Calculated properties

formula  symmetry  method  remark  E_mix (ref. Nb2TaW6 and Nb2TaMo6, both C2/m) [meV atom⁻¹]
intermetallic Nb2TaMo5W  Cm  HISS  doubtful: it includes the strain energy of another functional's geometry  -8.025